Calculated properties

| crystal | space group | system | functional | remark | result |
|---|---|---|---|---|---|
| AlGaSb<sub>2</sub> | R3m, No. 160 | temperature: 300 | Boltzmann equation in r2SCAN+rVV10 | - | r²SCAN+rVV10 κ<sub>l</sub>,avg at room temperature 40.1 W/m·K; r2SCAN BTE phonon thermal conductivity κ<sub>ph</sub> in the direction of poorest heat conduction at room temperature 38.04 W/m·K; κ<sub>L</sub> anisotropy (max/min) at room temperature from the r²SCAN phonon BTE 1.08; mean relative phonon linewidth at room temperature (BTE, r2SCAN) 0.39 %; relative coherence contribution to the lattice thermal conductivity at room temperature (BTE, r2SCAN) 0.13 % |
| Sn<sub>2</sub>ZrSe<sub>4</sub> | Pbam, No. 55 | - | r2SCAN+rVV10 | - | mass density 5.37 g/cm^3; energy relative to competing phases 38 meV atom⁻¹; cohesive energy per atom 4.30 eV atom⁻¹ |
| WNb<sub>3</sub> | Fm-3m, No. 225 | - | DFT-PBEsol | - | net magnetization 0.00 μ_B/atom |
| SnBeLi<sub>2</sub>Te<sub>4</sub> | I-4, No. 82 | - | r2SCAN+rVV10 | - | K<sub>0</sub> 31 GPa |
| hexagonal zirconium monoxide | - | - | DFT (r2SCAN) | - | K<sub>0</sub> 211 GPa |
| RbInSb4 | C2 | (001) surface | r2SCAN+rVV10 | may be polar | surface formation energy 0.44 J/m^2 |
| InSbSi<sub>2</sub>Se<sub>6</sub> | P-31c, No. 163 | - | r2SCAN+rVV10 | - | shear modulus 16 GPa; Young's modulus of elasticity 42 GPa |
| Hg2TeF5 | Cm | wavelength: 633, thickness: 10 | DFT (r2SCAN) | - | lowest plasma energy ħω_p over all polarisations 0.00 eV; middle principal plasma frequency normalised by the highest 0.02; spectral width of the transparent region above the lowest plasmon frequency 3.10 eV; spectral reflectance at 633 nm 23 %; LSPR quality factor −ε′/ε″ (λ = 633 nm) 0.06; lightness L* 52 |
| YbCaSe<sub>2</sub> | R-3m, No. 166 | - | hybrid DFT (HSE06) | - | average volume per atom 26.4 Å^3/atom |
| Bi<sub>3</sub>SrBa<sub>6</sub>F<sub>8</sub> | Pbam, No. 55 | - | r2SCAN+rVV10 | - | average volume per atom 25.7 Å^3/atom |
| MoO<sub>5</sub>S | P4/n, No. 85 | - | r2SCAN+U | - | average volume per atom 11.6 Å^3/atom |
| CoCuO<sub>2</sub> delafossite | - | temperature: 300, mass of: Co, mass: 27.0 | Boltzmann equation in r2SCAN+U, with Co's mass set to 27 | - | average lattice thermal conductivity at room temperature (BTE, r2SCAN+U) with the atomic mass of one element changed 110.98 W/m·K; lattice thermal conductivity along the most conductive direction at room temperature from the Boltzmann transport equation (r2SCAN+U, atomic mass of one element changed) 122.19 W/m·K; lowest directional κ<sub>L</sub> at room temperature (r2SCAN+U, phonon BTE, one element's mass altered) 88.55 W/m·K; ratio of κ<sub>ph</sub> in the most conductive direction to that in the least conductive at room temperature with one element assigned a different mass (BTE, r2SCAN with Hubbard U) 1.38; directionally averaged lattice thermal conductivity of the isotopically pure crystal at room temperature from the Boltzmann transport equation using r²SCAN+U, with an altered atomic mass for one element 113.37 W/m·K; mean relative phonon linewidth at room temperature (BTE, r2SCAN+U, one element's mass changed) 1.97 % |